Simulation summary

compound & symmetry & theory & result \\
\hline
La3Co3Sn & P63/m & r2SCAN & net spin moment 0.0 Bohr magnetons per atom \\
RbAgZn$_2$Cl$_6$ & C2/c & r²SCAN+rVV10 & n-type DOS effective mass 0.45 m₀; effective conduction band density of states (300 K) 7.5e+18 per cm³; gap to the next-higher conduction band 1.28 eV; valence-band hole effective mass 11 m₀; valence band DOS mass 11 m₀; effective density of states for holes at T = 300 K 9.7e+20 per cm³ \\
La(CN2)F & P21/m & HSE06 & computed lowest direct bandgap 4.48 eV; computed band gap including spin-orbit coupling 4.19 eV \\
Pt$_2$AgZn$_6$ & C2/m & r2SCAN & real relative permittivity (n² − k²) at 633 nm -12; imaginary permittivity ε″ at 633 nm 16 \\
ScZr$_2$P & Cmcm & r2SCAN & V$_{zz}$ at the Sc nucleus -2.35 ×10²¹ V/m²; electric field gradient asymmetry η at the scandium nucleus 0.84; Sc quadrupolar coupling magnitude 12.5 MHz; Sc NQR frequency ν$_{NQR}$ (highest line) 2.48 MHz; V$_{zz}$ at the Zr nucleus 1.53 ×10²¹ V/m²; electric field gradient asymmetry η at the zirconium nucleus 0.50 \\
Rb$_3$BAsP & Cc & r²SCAN+rVV10 shifted to the HSE06 gap & refractive index in the long-wavelength limit 2.16; electronic part of the relative permittivity (ε$_{el}$) 4.67; 589 nm refractive index 2.42; static electronic birefringence 0.599; optical anisotropy Δn (589 nm) 0.962; direct-transition absorption onset at α = 1 × 10⁴ cm⁻¹ 2.65 eV \\
CeAgSb2 & P4/nmm & r²SCAN+rVV10 & unscreened intraband plasma energy 3.17 eV; total solar absorptance of an opaque surface 48 %; daylight transmittance of a 10 nm film 27 %; avg. Im ε$_{inter}$ for λ from 800 to 2500 nm 20 \\
CaLaCuGaO5 & Cm & r2SCAN & pressure derivative of the band gap 2.8 meV/GPa; computed hydrostatic deformation potential of the gap (dE_g/dlnV) -0.35 eV; computed direct-gap volume deformation potential a$_V$ -0.70 eV; d ln M/d ln V 0.31; B 128 GPa \\